DFT results

| compound | case | method | net Bader charge on the adsorbate in the transition state [e] | zero-point correction to the forward barrier [eV] |
|---|---|---|---|---|
| reaction Ru(CH2CHCHCH2)(PhEt)* → Ru(CH2CHCHCH)(PhEt)* + H* on Ru(0001) | PhEt: ethylbenzene | rev-vdW-DF2 | -0.54 | -0.15 |